Computed values

compound; space group; functional; result
La2YO4F; R-3m; HSE; "calculated least direct gap 5.22 eV; density 5.92 g/cm³; energy above competing phases 156 meV/atom"
hexagonal V2SiB2; P6_3/mmc, no. 194; r²SCAN; "largest atomic moment 0.73 μB; magnetisation 0.43 T; size of the spin polarisation at Fermi level 22 %; lead of parallel spins over the best other order 13 meV per magnetic atom"
Nb2BC; P-3m1; r²SCAN; "density 7.44 g/cm³; energy above competing phases 137 meV/atom; cohesive energy 7.29 eV/atom; states at Fermi level 0.37 per eV per atom"
rhombohedral LiSr3OsO6; R-3c, no. 167; r²SCAN+rVV10; volume 14 Å³ per atom
orthorhombic Cs2Mn7As4Te2; Cmm2, no. 35; r²SCAN+rVV10; "density 5.18 g/cm³; energy above competing phases 11 meV/atom; cohesive energy 3.52 eV/atom"
ZrIBr; R3m; DD-r²SCANH with spin-orbit coupling; excess of the least direct gap over the band gap by DD-r2SCANH 0.71 eV
orthorhombic Rb2TcOF4; Immm, no. 71; r²SCAN; magnetic moment 0.0 μB per atom
trigonal Tl3InS4; P-3m1, no. 164; r²SCAN+rVV10; "density 7.34 g/cm³; cohesive energy 3.27 eV/atom"
hexagonal KZnN; P6_3/mmc, no. 194; r²SCAN; magnetic moment 0.0 μB per atom
tetragonal Cs2HgTe4; I-42d, no. 122; r²SCAN+rVV10; volume 46 Å³ per atom
triclinic Re3S3I2Cl; P-1, no. 2; GGA-PBE; formation energy -0.5 eV per atom
Li3PS4; P63mc; HSE; calculated band gap 3.3 eV